Simulation summary

| formula | symmetry | case | method | remark | result |
|---|---|---|---|---|---|
| m-zirconia | - | complex formed by F on the O site and a vacancy on the O sublattice, charge 0, spin 1/2, on the O site with 4 Zr at a mean 2.21 Å and the O site with 3 Zr at a mean 2.09 Å, about C1 symmetry, nucleus: Zr with 6 O at 2.04 to 2.31 Å, 3.33 Å from the atom with the most spin | HSE06 | not checked against measurements | e²qQ/h (⁹¹Zr) -23.2 MHz; quadrupole asymmetry parameter 0.86 |
| monoclinic HfZrO₄ (HZO) | Pc, monoclinic | La on the Zr site, polar orthorhombic phase, Hf and Zr in alternate (001) planes, charge +1, spin 1, about C1 symmetry, nucleus: Zr with 7 O at 2.02 to 2.28 Å, 6.76 Å from the atom with the most spin | DD-PBE0 on HSE06 geometries | a lower, rearranged state exists; the defect's images may have set the spin's place | e²qQ/h (⁹¹Zr) 35.3 MHz; N↑ − N↓ in the atom's Voronoi cell -0.012 electrons |